First-principles data

formula  symmetry  case  method  volume [Å3/atom]
Ta3ZnN  Cmcm  at 4 GPa  HSE06  13.9
KNa$_2$Au$_3$AsP  P1  -  GGA-PBEsol  23.0